Calculated properties

compound; space group; method; bulk modulus [GPa]
orthorhombic Ti3CSb; Cmcm, No. 63; r2SCAN; 144
cubic BaMg2; Fd-3m, No. 227; r2SCAN; 23